LuNa<sub>3</sub>Br<sub>6</sub> (space group R3)
functional: r2SCAN
static k value: 6.4

AuRaSF (space group P4/nmm)
functional: WC
calculated direct gap E<sub>g</sub>,dir: 0.240 eV

MgAg<sub>5</sub> (space group R32)
functional: r2SCAN
mass per unit volume: 8.954 g/cm³
average nearest-neighbor distance: 2.899 Å
lattice parameter a: 5.038 Å
lattice parameter c: 14.27 Å
average of the 12 shortest interatomic distances from the Mg site: 2.911 Å

As4SiS8 (space group F-43m), at 0.5 GPa
functional: r2SCAN
atomic volume: 22.0 Å³ per atom

ZrMoSi2 (space group P21/m)
functional: MS-PBEl
E<sub>form</sub>: -0.49 eV atom⁻¹

In<sub>4</sub>P<sub>2</sub>AsSb (space group P3m1)
functional: r2SCAN
atomic volume: 28.7 Å³ per atom

In2GaP3 (space group P3m1), -2.25% biaxial strain in the (0001) plane, other dimensions held
functional: PBEsol
total energy per atom referenced to zero strain: 13.55 meV per atom
average in-plane stress (σ<sub>xx</sub> + σ<sub>yy</sub>)/2 (tensile > 0): -4.207 GPa

Al<sub>5</sub>ZrTi<sub>2</sub> (space group I4/mmm)
functional: LDA
atomic volume: 15.9 Å³ per atom

copper aluminum diselenide (CuAlSe<sub>2</sub>) (space group P4<sub>2</sub>/m), (001) plane strained biaxially by +2.25%
functional: WC
calculated E<sub>g</sub>: 2.29 eV
lab value: unstrained CuAlSe2 (chalcopyrite, I-42d): band gap = 2.71 eV

Ba<sub>4</sub>SiGe (space group R-3m)
functional: r2SCAN
B<sub>0</sub>: 22 GPa

NbAlMg<sub>2</sub>O<sub>6</sub> (space group Fm-3m)
functional: DD-PBE0
calculated E<sub>g</sub>: 3.56 eV

Pt<sub>3</sub>GeSi<sub>2</sub> (space group Cm)
functional: PBEsol
remark: doubtful: it relaxed to a cell whose proportions differ from the given one's by over 8%
elastic Debye temperature θ<sub>D</sub>: 188.4 K